Calculated properties

MgLuPd₄In₂ (space group R-3m, rhombohedral), +1.5% [0001] uniaxial strain, lateral dimensions fixed by LDA (VWN) => electronic DOS in a window of about ±0.2 eV centered on the Fermi energy 0.385 states/eV per atom
Mo (space group Im-3m, cubic), +2.4% [001] uniaxial strain, lateral dimensions fixed by hybrid DFT (HSE06) => electronic DOS in a window of about ±0.2 eV centered on the Fermi energy 0.431 states/eV per atom, avg. Fermi velocity v_F 9.870 10⁵ m/s
Cd2PtSSe2 (space group P-3m1) by DFT (r2SCAN) => electronic DOS in a window of about ±0.2 eV centered on the Fermi energy 0.325 states/eV per atom
In₃P₂Sb (space group I4/mmm, tetragonal), under 3 GPa by r2SCAN+SOC => electronic DOS in a window of about ±0.2 eV centered on the Fermi energy 0.463 states/eV per atom
ZnMn2CrO6 (space group R3), +0.75% biaxial strain in the (0001) plane by DFT-PBEsol (remark: doubtful: the average over energy may be far from the value at the Fermi level itself, and can even change the other way) => electronic DOS in a window of about ±0.2 eV centered on the Fermi energy 0.264 states/eV per atom, electron spin polarization in an energy window around E_F 94.63 %
NbRu₇ (space group Fm-3m, cubic) by DFT-PBEsol (remark: doubtful) => electronic DOS in a window of about ±0.2 eV centered on the Fermi energy 0.921 states/eV per atom
La₂PtAs₂ (space group P6₃/mmc, hexagonal) by N12 => electronic DOS in a window of about ±0.2 eV centered on the Fermi energy 0.194 states/eV per atom
Pt₅CdSi (space group P4/mmm, tetragonal) by SG4 => electronic DOS in a window of about ±0.2 eV centered on the Fermi energy 0.631 states/eV per atom, Hill shear modulus 71.36 GPa, Young's modulus (Voigt–Reuss–Hill average) 193.8 GPa, C11 299.2 GPa, C12 216.4 GPa, C13 178.4 GPa
WNi₃ (space group P6₃/mmc, hexagonal) by WC => electronic DOS in a window of about ±0.2 eV centered on the Fermi energy 0.957 states/eV per atom
Nb₄Ta₃Mo₂ (space group P-3m1, trigonal) by r2SCAN+SOC (remark: doubtful) => electronic DOS in a window of about ±0.2 eV centered on the Fermi energy 1.012 states/eV per atom
ScNb4Fe5 (space group P4/mmm) by MS-B86bl => electronic DOS in a window of about ±0.2 eV centered on the Fermi energy 0.656 states/eV per atom, electron spin polarization in an energy window around E_F 56.55 %, largest single-site spin moment (m_max) 1.541 μ_B
W₂Co₂NiRh (space group C2, monoclinic), +1.6% (001) biaxial strain, out-of-plane dimension fixed by hybrid DFT (HSE06) => electronic DOS in a window of about ±0.2 eV centered on the Fermi energy 0.550 states/eV per atom, strain energy 13.32 meV atom⁻¹, mean in-plane stress σ_∥ (positive = tensile) 10.13 GPa
HgO (space group P6₃mc, hexagonal) by WC => electronic DOS in a window of about ±0.2 eV centered on the Fermi energy 0.089 states/eV per atom
dhcp Pd by rSCAN => electronic DOS in a window of about ±0.2 eV centered on the Fermi energy 2.133 states/eV per atom, avg. Fermi velocity v_F 2.366 10⁵ m/s
Mg₃Y₂Co₂ (space group C2/m, monoclinic), +1.5% (010) biaxial strain by DFT-PBEsol => electronic DOS in a window of about ±0.2 eV centered on the Fermi energy 0.783 states/eV per atom, strain energy 1.532 meV atom⁻¹, mean in-plane stress σ_∥ (positive = tensile) 0.810 GPa
MnRu₃Ga₄ (space group P4/mmm, tetragonal), at the lattice parameters of MnFe₃Ga₄ by DFT-PBEsol => electronic DOS in a window of about ±0.2 eV centered on the Fermi energy 0.681 states/eV per atom, electron spin polarization in an energy window around E_F -14.39 %, Hill shear modulus 134.5 GPa, Young's modulus (Voigt–Reuss–Hill average) 355.0 GPa, C11 454.0 GPa, C12 253.2 GPa
LaCoZn (space group P-62m, hexagonal) by DFT-PBEsol => electronic DOS in a window of about ±0.2 eV centered on the Fermi energy 0.680 states/eV per atom
Y₄PdAu₂Zn (space group R-3m, rhombohedral) by hybrid DFT (HSE06) => electronic DOS in a window of about ±0.2 eV centered on the Fermi energy 0.441 states/eV per atom
FeMn (space group Pm-3m, cubic) by DFT (r2SCAN) => electronic DOS in a window of about ±0.2 eV centered on the Fermi energy 0.869 states/eV per atom, avg. Fermi velocity v_F 3.029 10⁵ m/s, electron spin polarization in an energy window around E_F 91.21 %, largest single-site spin moment (m_max) 3.286 μ_B
WNi4Pd2Zn (space group P-4m2) by MGGAC => electronic DOS in a window of about ±0.2 eV centered on the Fermi energy 0.316 states/eV per atom
Mg₂Sc₂Pt₃ (space group R-3m, rhombohedral), +3% (0001) biaxial strain by WC => electronic DOS in a window of about ±0.2 eV centered on the Fermi energy 0.573 states/eV per atom
Ge₂PbC₂ (space group Ima2, orthorhombic) by DFT (r2SCAN) => electronic DOS in a window of about ±0.2 eV centered on the Fermi energy 0.326 states/eV per atom
2Ha-TaSe₂ by rev-vdW-DF2 => electronic DOS in a window of about ±0.2 eV centered on the Fermi energy 0.820 states/eV per atom
Pd5ZnBi (space group P4/mmm), +3% biaxial strain in the (001) plane by DFT (LDA) (remark: doubtful) => electronic DOS in a window of about ±0.2 eV centered on the Fermi energy 0.575 states/eV per atom